DFT results

Compound & Symmetry & System & Method & Remark & Electronic DOS in a window of about ±0.4 eV centered on the Fermi energy [states/eV per atom] \\
\hline
GeSb3Se6 & P1 & - & DFT-LDA & - & 0.484 \\
Sc4Rh2Ga & R-3m & Al substituting for Ga, 1 in 4 & r2SCAN meta-GGA & - & 0.563 \\
C15 NbCr2 & - & - & r2SCAN meta-GGA & - & 1.028 \\
Ti3VC3 & Cmcm & neutral C vacancy (Vac_C) (site 1 of 2), 28-atom supercell & GGA-PBEsol & doubtful: the average over energy may be far from the value at the Fermi level itself, and can even change the other way & 0.508 \\
Cr & Pm-3n & substitutional Lu (Lu_Cr) (14-fold site), Lu doping level: 6.25% & HSE06 hybrid DFT & - & 0.512 \\
MgLa2YO & P4/mmm & F at the O position (F_O), 1 out of 6 & r2SCAN meta-GGA & - & 0.813 \\
Ti5Ga2N3 & R-3m & - & GGA-PBEsol & - & 0.459 \\
YScSe2 & P4/mmm & neutral Se on the Sc site (Se_Sc), 32-atom supercell & HLE17 & - & 0.663 \\
LaAgGa6 & P4/mmm & neutral La vacancy, 32-atom cell & GGA-PBEsol & - & 0.314 \\
Cu5AlP & P4/mmm & neutral Al vacancy (V_Al), 28-atom supercell & r2SCAN meta-GGA & - & 0.301 \\
Y4SbAsSe2 & P2/m & neutral Y vacancy (V_Y) (next to 2 As, 1 Sb and 3 Se), 32-atom supercell & HSE06 hybrid DFT & - & 0.253 \\
Pd2AgSn & P4/mmm & - & SG4 & - & 0.490 \\